Calculated properties

At the DFT-PBEsol level, ZnCa (Cmcm) shows a resistivity of a square wire of width 8 nm at room temperature of 18.0 μΩ cm. According to DFT-PBEsol, RhMg₂ (I4/mmm) has a resistivity of a square wire of width 8 nm at room temperature of 18.2 μΩ cm. According to DFT-PBEsol, Pd₃Ca₂Li (R3̄m) has a resistivity of a square wire of width 8 nm at room temperature of 26.6 μΩ cm. According to DFT-PBEsol, ZrTeSe (P3̄m1) has a resistivity of a square wire of width 8 nm at room temperature of 80.1 μΩ cm. At the DFT-PBEsol level, ZrZnGa2 (P4/mmm) shows a resistivity of a square wire of width 8 nm at room temperature of 25.0 μΩ cm. At the DFT-PBEsol level, MgOsSi (P4/nmm) shows a resistivity of a square wire of width 8 nm at room temperature of 28.4 μΩ cm. At the DFT-PBEsol level, CoZr₆Sb₂ (P6̄2m) shows a resistivity of a square wire of width 8 nm at room temperature of 28.8 μΩ cm. At the DFT-PBEsol level, NiLaC₂ (Cc) shows a resistivity of a square wire of width 8 nm at room temperature of 110.4 μΩ cm. According to DFT-PBEsol, Ga₂Th (I4₁/amd) has a resistivity of a square wire of width 8 nm at room temperature of 118.6 μΩ cm. At the DFT-PBEsol level, TiWC2 (P63/mmc) shows a resistivity of a square wire of width 8 nm at room temperature of 78.6 μΩ cm. According to DFT-PBEsol, MgCu2-type Al₂Lu has a resistivity of a square wire of width 8 nm at room temperature of 40.7 μΩ cm. At the DFT-PBEsol level, Sc₃CS₂ (P3̄m1) shows a resistivity of a square wire of width 8 nm at room temperature of 40.8 μΩ cm. At the DFT-PBEsol level, Sn₄TlBa (P6/mmm) shows a resistivity of a square wire of width 8 nm at room temperature of 32.4 μΩ cm. According to DFT-PBEsol, In₄Pt₂Li (P4/mmm) has a resistivity of a square wire of width 8 nm at room temperature of 18.8 μΩ cm. At the DFT-PBEsol level, LaRuIrBe2 (I-4m2) shows a resistivity of a square wire of width 8 nm at room temperature of 84.9 μΩ cm. At the DFT-PBEsol level, SrRh2B2 (I4/mmm) shows a resistivity of a square wire of width 8 nm at room temperature of 46.9 μΩ cm. At the DFT-PBEsol level, NiAs-type ScTe shows a resistivity of a square wire of width 8 nm at room temperature of 46.3 μΩ cm. At the DFT-PBEsol level, Zr₂SiAsTe₂ (P4̄m2) shows a resistivity of a square wire of width 8 nm at room temperature of 30.2 μΩ cm. According to DFT-PBEsol, La₂AsTe (R3̄m) has a resistivity of a square wire of width 8 nm at room temperature of 48.5 μΩ cm. At the DFT-PBEsol level, Sn₂LaLi (Cmcm) shows a resistivity of a square wire of width 8 nm at room temperature of 61.8 μΩ cm. At the DFT-PBEsol level, Os₂NaSi₂ (I4/mmm) shows a resistivity of a square wire of width 8 nm at room temperature of 21.8 μΩ cm. At the DFT-PBEsol level, Al₃Pt₃RhSi (R3) shows a resistivity of a square wire of width 8 nm at room temperature of 88.9 μΩ cm. According to DFT-PBEsol, TiHfO (P3m1) has a resistivity of a square wire of width 8 nm at room temperature of 23.8 μΩ cm. At the DFT-PBEsol level, ZnAuLi₂ (F4̄3m) shows a resistivity of a square wire of width 8 nm at room temperature of 20.8 μΩ cm.